formula	space group	system	method	result	experiment
HgZn3	P63/mmc	-	r2SCAN+rVV10	incompressibility 68 GPa	-
trigonal Cd1 O6 Pb1 Te1	P321	-	r2SCAN	mass density 7.69 g/cm^3; E_hull (compound itself excluded from the hull) 11 meV per atom; crystal binding energy relative to isolated atoms 3.70 eV atom⁻¹	-
monoclinic silver niobate	C2/m	-	r2SCAN	mass density 5.80 g/cm^3; E_hull (compound itself excluded from the hull) -19 meV per atom; crystal binding energy relative to isolated atoms 5.66 eV atom⁻¹	AgNbO3 (perovskite type): density 6.782 g/cm³ (X-ray cell volume)
hexagonal Ga3 N11 Si6	P-62m	-	r2SCAN	incompressibility 141 GPa	-
monoclinic Bi2 F4 O1	C2/c	-	r2SCAN+rVV10	incompressibility 65 GPa	-
orthorhombic N6 Y1 Zr4	Cmcm	-	r2SCAN	magnetization M 0.00 μ_B/atom	-
cubic barium peroxide	Pa-3	-	r2SCAN+rVV10	mass density 5.00 g/cm^3; E_hull (compound itself excluded from the hull) 213 meV per atom; crystal binding energy relative to isolated atoms 4.60 eV atom⁻¹	BaO2 (tetragonal, I4/mmm): density 5.43 g/cm³
rhombohedral Ag1 Cl2 Cu1 Pt2 Sb4 Sr5	R3m	-	r2SCAN+rVV10	incompressibility 54 GPa	-
triclinic B1 Co7 Cs16 Li16 O32	P1	-	HSE06	enthalpy of formation -1.53 eV atom⁻¹	-
monoclinic Ba1 O12 Rb1 Sr1 Ti4 Y1	P2/c	-	HSE06	magnetization M 0.00 μ_B/atom	-
TiNb3Al8	I4/mmm	-	r2SCAN	volume 15.9 Å³ per atom	-
orthorhombic O5 Rb1 Sc3	Pnma	-	r2SCAN	calculated energy band gap 4.43 eV	-
tetragonal Ba3 In2 O4 Y1	P-42m	-	r2SCAN	volume 23.0 Å³ per atom	-
Al7C3N3	P63mc	neutral N vacancy, N-rich	r2SCAN	formation energy 4.38 eV	-
Zr19C16As4	R-3m	(0001) surface	r2SCAN	WF 5.41 eV	-
hexagonal Mg1 N1 Sc2	P63/mmc	isolated O solute atom	r2SCAN	N-site substitutional solution enthalpy of O -6.31 eV; N-site substitutional solution enthalpy of O at solute saturation 0.70 eV; ΔV per O-for-N substitution -2.9 Å^3	-
triclinic NaSbTe3O12·H2O	P1	-	r2SCAN	volume 12.9 Å³ per atom	-
monoclinic Nb5 O15 V1	Cc	-	r2SCAN	enthalpy of formation -2.81 eV atom⁻¹	-
orthorhombic Cm3TaO7	Pnma	-	HSE06	calculated smallest direct gap 4.23 eV	-
orthorhombic S1 Se3 W2 (0 0 1)	Cmce	-	r2SCAN	E_surf 0.04 J m-2	-
rhombohedral Al12 Ge1	R-3	-	r2SCAN	G-modulus 36 GPa; elastic modulus (E) 94 GPa	-
monoclinic Ga2 S5 Zn2	C2	-	r2SCAN+rVV10	incompressibility 53 GPa	-
tetragonal Ba2 N4 Nb7 O6	I4/mmm	-	r2SCAN	enthalpy of formation -1.96 eV atom⁻¹	-
orthorhombic In1 Ta8 Te1	Cmcm	-	r2SCAN+rVV10	G-modulus 44 GPa; elastic modulus (E) 120 GPa	-
cubic Gd5 Rh11	F-43m	-	r2SCAN	enthalpy of formation -0.69 eV atom⁻¹	-
Ta3PdGa2C	Fd-3m	-	r2SCAN	magnetization M 0.00 μ_B/atom	-
monoclinic Ba1 Sb2	P21/m	-	r2SCAN	mass density 5.82 g/cm^3; E_hull (compound itself excluded from the hull) -2 meV per atom; crystal binding energy relative to isolated atoms 3.27 eV atom⁻¹; Fermi-level density of states 0.07 per eV per atom	-
tetragonal Hg1 Te2 Zn1	P-4m2	-	r2SCAN+rVV10	enthalpy of formation -0.34 eV atom⁻¹	-
Mg2Ir5BeB2	P4/mbm	-	r2SCAN	mass density 14.15 g/cm^3; E_hull (compound itself excluded from the hull) -40 meV per atom; crystal binding energy relative to isolated atoms 6.08 eV atom⁻¹; Fermi-level density of states 0.35 per eV per atom	-
hexagonal K1 N16 Si8 Ti1 W3 (0001)	P-6m2	-	learned potential, on a structure that it relaxed and DFT didn't	E_ads(O) from an ML potential on its own relaxed geometry without DFT relaxation 1.16 eV	-
rhombohedral Hg2 Mg5 Rh4 (11-20)	R-3m	-	r2SCAN	WF 4.29 eV	-
monoclinic O8 Sr2 Zr3 (1 0 0)	C2/m	-	r2SCAN	ionization potential 3.79 eV	-